Simulation summary

* Ir2CuAl4 in R-3m: GAM volume 14.8 Å³/atom
* MoAl in #12: HSE calculated band gap 0.00 eV